{"compound": "V₂Mo₃", "space_group": "No. 166", "method": "PET-OMat-S (machine-learned potential)", "volume [Å³ per atom]": 14.8}
{"compound": "HfNb3Sn2", "space_group": "Amm2", "method": "PBEsol", "volume [Å³ per atom]": 19.2}
{"compound": "Pd₃AuZn₄", "space_group": "No. 123", "method": "r2SCAN", "volume [Å³ per atom]": 14.4}
{"compound": "CoCuPd₈", "space_group": "No. 65", "method": "SevenNet-0 (machine-learned potential)", "volume [Å³ per atom]": 14.7}